Computed values

Q: What does r2SCAN+rVV10 with HSE06 band edges give for P63/mmc Ho(10-10) on I4/mmm Ba2HfS4(001) (remark: this method failed a lab check: a barrier's change between two metals on one substrate; 4f levels left out)?
A: The electron barrier is -1.24 eV and the hole barrier is 2.87 eV.

Q: What does hybrid DFT (HSE06) give for In in place of Ge or Si at the interface of Ge on Si(111) (1.95×10¹⁴ per cm²)?
A: The segregation energy (from the interior of Si) is -0.45 eV, the segregation energy (from the interior of Ge) is 0.05 eV and the partition energy (inside Ge less inside Si) is -0.50 eV.

Q: What does DFT (r2SCAN) give for a crystalline NbTc electrode on a-ZrO$_2$, with 4.5 interfacial O atoms per nm² (remark: a learned potential made the glass; this method failed its lab check)?
A: The effective work function is 4.082 eV.

Task: estimate the r2SCAN with HSE06 band edges result for IrGa/Si (100) (remark: this method failed its lab check).
Answer: electron barrier 0.73 eV and hole barrier 0.38 eV

Task: estimate the r2SCAN with HSE06 band edges result for V$_3$Si/Si (111), with Cl segregation (remark: this method failed its lab check).
Answer: electron barrier 0.43 eV and hole barrier 0.69 eV

Q: What does r2SCAN+rVV10 give for Ag(111) on Y2SiO5(001) (X2 oxyorthosilicate structure)?
A: The spacing is 2.39 Å.

Q: What does r2SCAN+rVV10 give for Cu$_3$Au (111) on CaF$_2$ (110) (fluorite structure) (remark: this method failed a lab check: a work of adhesion's change between two substrates)?
A: The work of separation is 0.48 J/m², the work of adhesion (at most twice the metal's surface energy) is 0.48 J/m² and the contact angle is 135 degrees.

Q: What does r2SCAN+rVV10 give for tetragonal BaNb$_4$O$_6$ (001)/cubic GaSb (110) (remark: this method failed a lab check: work of separation)?
A: The work of separation is 0.56 J/m².